Calculated properties

Calculations on AgGaSeTe in R3m, rhombohedral with DFT-LDA yield a density of states within about 0.2 eV of the Fermi level of 0.668 states/eV per atom and a mean Fermi velocity of 4.704 10⁵ m/s.